DFT results

According to r2SCAN meta-GGA, NbRh2Be [P4/mmm] has an E_form of -0.6 eV per atom. At the HSE06 hybrid DFT level, PtCaO3 [P6322] shows an E_form of -1.6 eV per atom. At the r2SCAN+U level, VGaFe2O6 [R3] shows an E_form of -2.0 eV per atom. As measured, Na2Se (Fm-3m) has a formation enthalpy of -337.7 kJ/mol, or -1.167 eV/atom (single crystal, 298.15 K, average of two measurements, solution calorimetry). According to r2SCAN meta-GGA, antifluorite Na2Se (spin-unpolarized) has an E_form of -1.3 eV per atom.